Computed values

LDA gives MoCo₂ (Fd-3m, cubic) a density of states within about 0.2 eV of the Fermi energy of 1.806 states/eV per atom and a largest on-site spin moment of 0.000 μB.
WC predicts that HfNb4C2N3 (R3m) (at 8 GPa) has a density of states within about 0.2 eV of the Fermi energy of 0.318 states/eV per atom.